Calculated properties

- (101) surface of α-cristobalite SiO$_{2}$ with a single-silanol density of 4.9 nm⁻², F atom (in C2H5F4W; bonded to W) of the adsorbed product of the step O-WF5* + BEt3 → O-WEtF4* + BEt2F (earlier: WF6 binds at O-H and loses F as HF), areal coverage of 0.61 per square nanometer: HSE06 ΔSCF on r2SCAN+rVV10 geometries (remark: not checked against measurements; the product may have lower forms; less sure, as electrons probably drifted into a level that the hole pulls down) F 1s binding energy shift relative to F bonded to W in gas-phase WF$_{6}$ -1.44 eV